Simulation summary

[LDA] monoclinic PbGe2Br6 in C2/m, no. 12 (remark: doubtful: it includes the strain energy of another functional's geometry): formation energy = -0.93 eV/atom
[r2SCAN] ZnGaAlS2O2 in C2: formation energy = -1.61 eV/atom